With r2SCAN, we obtain for Ba2CuScO4 [#123] a formation enthalpy of -2.80 eV/atom.

With r2SCAN, we obtain for YbGa3 [#221] a formation enthalpy of -0.48 eV/atom.